Calculated properties

crystal & symmetry & case & functional & remark & result & observed \\
\hline
vanadium ditelluride & P6₃mc & - & r2SCAN+rVV10 & - & density of states within about 0.2 eV of the Fermi level 0.702 states/eV per atom; spin polarisation near the Fermi level 74.97 %; largest spin moment on one atom 1.595 μB & - \\
LaSeH & P6̄m2 & - & WC & - & bulk modulus 80 GPa & - \\
LuNiP₂ & Cmmm & - & DFT-PBE & - & volume 15 Å³/atom & - \\
La₂AlLuO₆ & Pm & +1% uniaxial strain along [001] & PET-OMat-S (machine-learned potential) & - & energy relative to the unstrained cell -0.076 meV/atom; uniaxial stress, positive in tension 0.111 GPa & - \\
UPt₂Sn & P6₃/mmc & +2.4% biaxial strain in the (0001) plane & DFT-HSE06 & - & computed band gap 0.0 eV & unstrained UPt2Sn (ZrPt2Al type, P63/mmc): band gap = 0 eV (a metal, no gap) \\
Nb₈Tl & I4/mmm & - & PET-OMAD-S (machine-learned potential) & - & lowest optical phonon at the zone centre (negative if imaginary) 64.03 cm⁻¹ & - \\
Zr4In2AlGa & Cmmm & -2% biaxial strain in the (001) plane & DFT-r2SCAN & doubtful & energy relative to the unstrained cell 11.56 meV/atom & - \\
copper gallium oxide & Pna2₁ & - & mBJ & - & onset of strong absorption (10 per μm) 2.552 eV; reflectance at 589 nm 13.31 %; refractive index at 589 nm 2.075; extinction coefficient at 589 nm 0.346; refractive index at 193 nm 1.772; extinction coefficient at 193 nm 0.501 & - \\
DyRu₂Si₂ & I4/mmm & - & PBEsol+SOC & - & magnetic moment 0.9 μB/atom & - \\
C₁₂H₁₄N₄O₆Zn & P1̄ & at 0.5 GPa & r2SCAN+D4 & - & electron effective mass 1.69 m_e & - \\
Co₂Pt₃ & R3̄m & - & DFT-r2SCAN & - & volume 14 Å³/atom & - \\
Ti₄IrRh₃As₄ & P4̄3m & on the lattice of Hf4IrRh3As4 & rSCAN & - & hole mass (harmonic mean over directions) 0.482 m_e & - \\
In₂Al₃NP₄ & R3m & - & PET-MAD-S 1.6 (machine-learned potential) & without LO-TO splitting & highest zone-center phonon 713 cm-1 & - \\
α-NbPt₃ & - & +0.5% biaxial strain in the (100) plane & TM & - & density of states within about 0.2 eV of the Fermi level 0.603 states/eV per atom & - \\
Sc₄TeSe₅ & C2 & +1.2% uniaxial strain along [100] & DFT-HSE06 & - & longest distance from Te to its first shell of neighbours 2.889 Å; mean transverse strain -0.372 % & - \\
Fe₃Al₅ & P4/mmm & - & DFT-PBEsol & without LO-TO splitting & highest zone-center phonon 441 cm-1 & - \\